With r²SCAN, we obtain for La5Y3O12 (I2_12_12_1) (remark: signs depend on the cell's orientation) an electronic contribution to the electro-optic coefficient r41 of 0.13 pm/V, an electronic contribution to the electro-optic coefficient r52 of 0.13 pm/V and an electronic contribution to the electro-optic coefficient r63 of 0.13 pm/V. Calculations on LaPdBi (F-43m) with r2SCAN and r2SCAN+rVV10 (remark: signs depend on the cell's orientation) yield an electronic contribution to the electro-optic coefficient r41 of 6.06 pm/V.